beta-Si3N4 (space group P63/m, #176), Os incorporated on the Si sublattice, μ_tot(q = +2) = 2 μB, μ_tot(q = +1) = 1 μB
functional: HISS
remark: the spin is unsure
mass-weighted structural difference ΔQ = (Σ mi ΔR_i²)^½ between charge states +2 and +1: 0.83 amu^½ Å
maximum displacement of any atom between the q = +2 and q = +1 geometries: 0.05 Å